Simulation summary

Within HSE, a (100) film of GeLa3N (~10 Å thick, indexed on the ordered crystal's axes) is found to have a density of states within about 0.2 eV of the Fermi level of 0.613 states/eV per atom.

ordered BaScCuTe1.5Se1.5 [#8] was studied in r²SCAN, where its hole mass (harmonic mean over directions) equals 0.368 m_e and its energy of mixing from BaScCuTe3 and BaScCuSe3 in the Cmcm structure equals 24.89 meV/atom.

ordered Ba0.5Sr0.5Tl2S2 [#10] was studied in BEEF-vdW, where its hole mass (harmonic mean over directions) equals 0.444 m_e, its shear modulus (Hill average) equals 9.42 GPa, its Young's modulus (Hill average) equals 22.58 GPa, its highest zone-centre vibration of the computed cell equals 228.2 cm⁻¹, its Poisson's ratio (Hill average) equals 0.198 and its longitudinal speed of sound in a polycrystal equals 2.082 km/s.

Within SOGGA, the AuNa3O2 (100) surface [#136] (4.8 Å thick layer) is found to have an electron affinity of 1.46 eV.

ScIn2CrS6 [R3] was studied in r²SCAN, where its computed widest gap near the Fermi level equals 1.714 eV and its computed gap between filled and empty levels equals 1.714 eV.

Within r²SCAN, the In2SeSn (110) surface [#122] (9.0 Å thick layer) is found to have a mean distance to the nearest neighbour of 2.745 Å, a distance between the film's outermost nuclei of 7.854 Å and a shortest distance between two atoms of 2.695 Å.

The neutral point defect V(P) (site 1 of 3) in AsIn6P5 [#25] (periodic cell with 24 atoms) was studied in GGA-PBEsol (remark: doubtful), where its net spin moment of the cell equals 0.200 μB and its largest spin moment on one atom equals 0.019 μB.

the Co8Pt3 (100) surface [#12] (3.9 Å thick layer) was studied in GGA-PBEsol, where its work function equals 4.84 eV.

Within PBEsol+D3(BJ), the BCuSSe (010) surface [#9] (10.8 Å thick layer) is found to have a computed band gap of 1.32 eV.

Within r²SCAN, the Co2Ni7 (11-20) surface [#162] (6.4 Å thick layer) is found to have a work function of 4.63 eV.

Ag2Zr [#139] was studied in LDA (remark: doubtful: it includes the strain energy of another functional's geometry), where its formation energy equals -0.09 eV/atom.

Within HSE, WPt8 [I4/mmm] is found to have a computed band gap of 0.00 eV.